Calculated properties

r2SCAN+rVV10 predicts that C₂₄H₂₆Co in #2 has an effective valence band density of states (300 K) of 2.4e+20 per cm³, a separation of the two highest valence bands in the VBM spin channel of 1.05 eV and an energy separation between the spin-up and spin-down valence-band maxima of 0.69 eV. r²SCAN gives juangodoyite Na₂CuC₂O₆ in #14 an effective valence band density of states (300 K) of 7.4e+19 per cm³, a separation of the two highest valence bands in the VBM spin channel of 0.23 eV and an energy separation between the spin-up and spin-down valence-band maxima of 0.49 eV. r²SCAN predicts that ScPuO₃ (scandium plutonium oxide) in #62 has an effective valence band density of states (300 K) of 1.1e+21 per cm³ and a separation of the two highest valence bands in the VBM spin channel of 0.00 eV. r2SCAN+U gives Mn₅CrP₆O₂₄ in #1 an effective valence band density of states (300 K) of 2.3e+20 per cm³, a separation of the two highest valence bands in the VBM spin channel of 0.31 eV and an energy separation between the spin-up and spin-down valence-band maxima of 0.23 eV. r2SCAN+U+rVV10 gives CuMnCl₆ (copper manganese chloride) in #12 an effective valence band density of states (300 K) of 2.3e+20 per cm³, a separation of the two highest valence bands in the VBM spin channel of 0.48 eV and an energy separation between the spin-up and spin-down valence-band maxima of 0.37 eV. r2SCAN+U gives SrUCl6 in R-3 an effective valence band density of states (300 K) of 1.2e+21 per cm³, a separation of the two highest valence bands in the VBM spin channel of 0.02 eV and an energy separation between the spin-up and spin-down valence-band maxima of 1.39 eV. r2SCAN+U predicts that MgTiWP₃O₁₂ in #9 has an effective valence band density of states (300 K) of 1e+21 per cm³, a separation of the two highest valence bands in the VBM spin channel of 0.00 eV and an energy separation between the spin-up and spin-down valence-band maxima of 0.85 eV. r2SCAN+U gives Fe9O10 in P-1 an effective valence band density of states (300 K) of 9.2e+20 per cm³, a separation of the two highest valence bands in the VBM spin channel of 0.02 eV and an energy separation between the spin-up and spin-down valence-band maxima of 0.09 eV. r2SCAN+U predicts that FeRhF₆ (iron rhodium fluoride) in #163 has an effective valence band density of states (300 K) of 8.8e+20 per cm³, a separation of the two highest valence bands in the VBM spin channel of 0.00 eV and an energy separation between the spin-up and spin-down valence-band maxima of 0.08 eV. r²SCAN gives weberite-type NbGd₃O₇ in #63 an effective valence band density of states (300 K) of 3.9e+19 per cm³, a separation of the two highest valence bands in the VBM spin channel of 0.07 eV and an energy separation between the spin-up and spin-down valence-band maxima of 0.35 eV. r2SCAN+rVV10 predicts that LaPuCl6 in P-6 has an effective valence band density of states (300 K) of 1.3e+21 per cm³, a separation of the two highest valence bands in the VBM spin channel of 0.11 eV and an energy separation between the spin-up and spin-down valence-band maxima of 1.82 eV. r²SCAN predicts that Rb₃NiO₂ (rubidium nickel oxide) in #92 has an effective valence band density of states (300 K) of 6.6e+20 per cm³, a separation of the two highest valence bands in the VBM spin channel of 0.00 eV and an energy separation between the spin-up and spin-down valence-band maxima of 0.49 eV. r2SCAN+rVV10 gives Tl₂MnTi₂Se₆ (thallium manganese titanium selenide) in #12 an effective valence band density of states (300 K) of 2.4e+19 per cm³, a separation of the two highest valence bands in the VBM spin channel of 0.07 eV and an energy separation between the spin-up and spin-down valence-band maxima of 0.07 eV. r2SCAN+U gives RbCeScCl₆ (rubidium cerium scandium chloride) in #15 an effective valence band density of states (300 K) of 2.2e+20 per cm³ and a separation of the two highest valence bands in the VBM spin channel of 0.00 eV. r²SCAN gives KNpTiO₅ (potassium neptunium titanium oxide) in #15 an effective valence band density of states (300 K) of 3e+20 per cm³, a separation of the two highest valence bands in the VBM spin channel of 0.00 eV and an energy separation between the spin-up and spin-down valence-band maxima of 1.78 eV. r2SCAN+rVV10 gives C₄H₁₆Cl₂CuN₄O₈ in #2 an effective valence band density of states (300 K) of 8.1e+20 per cm³, a separation of the two highest valence bands in the VBM spin channel of 1.21 eV and an energy separation between the spin-up and spin-down valence-band maxima of 0.73 eV.